Computed values

## LaNi$_2$Ge$_2$ (I4/mmm), under 8 GPa
RPBE results
density of states within about 0.2 eV of the Fermi level: 0.744 states/eV per atom

## Zr$_2$HF (P-4m2), under 6 GPa
DFT (PBE) results
density of states within about 0.2 eV of the Fermi level: 0.425 states/eV per atom

## khatyrkite (Al$_2$Cu)
DFT (PBEsol) results
density of states within about 0.2 eV of the Fermi level: 0.339 states/eV per atom
Drude plasma energy (mean over directions): 8.806 eV
Drude plasma energy (in the basal plane): 8.649 eV
Drude plasma energy (along c): 9.113 eV
resistivity times mean free path, ρλ (mean over directions): 7.475 10⁻¹⁶ Ω m²
resistivity times mean free path, ρλ (in the basal plane): 7.896 10⁻¹⁶ Ω m²

## ordered Hf$_{0.5}$Ti$_{0.5}$O (R-3m), under 15 GPa
DFT (PBEsol) results
density of states within about 0.2 eV of the Fermi level: 0.567 states/eV per atom
mean Fermi velocity: 4.392 10⁵ m/s

## CrHfN$_2$ (P4/mmm)
DFT (PBEsol) results
density of states within about 0.2 eV of the Fermi level: 0.333 states/eV per atom
mean Fermi velocity: 6.092 10⁵ m/s
spin polarisation near the Fermi level: 11.01 %
largest spin moment on one atom: 2.630 μB

## PtCu (P4/mmm)
DFT (PBEsol) results
density of states within about 0.2 eV of the Fermi level: 0.897 states/eV per atom
mean Fermi velocity: 3.991 10⁵ m/s

## Zr$_3$CN (R3c)
DFT (LDA) results
density of states within about 0.2 eV of the Fermi level: 0.745 states/eV per atom

## Li$_2$InGa$_2$As (P3m1)
DFT (PBEsol) results
density of states within about 0.2 eV of the Fermi level: 0.260 states/eV per atom